{"compound": "Tm3ScO6", "space_group": "R-3", "method": "GGA-PBE", "remark": "4f levels left out", "calculated bandgap energy [eV]": 4.5}
{"compound": "Mg3CoO4", "space_group": "Pm-3m", "method": "r²SCAN", "average volume per atom [A^3/atom]": 9}